Computed values

Hf4SSe7 (Cm)
functional: rev-vdW-DF2
remark: doubtful
mean electron mass: 0.44 electron masses

BiIn3O6 (R3), +1% biaxial strain in the (0001) plane
functional: LDA
mean electron mass: 0.78 electron masses

tungsten molybdenum oxide WMoO$_6$ (P2$_1$, #4), uniaxially strained by +1% along [100]
functional: PBEsol
remark: doubtful
mean electron mass: 0.44 electron masses

matlockite-type BaFBr (P4/nmm, #129)
functional: PBEsol
mean electron mass: 0.51 electron masses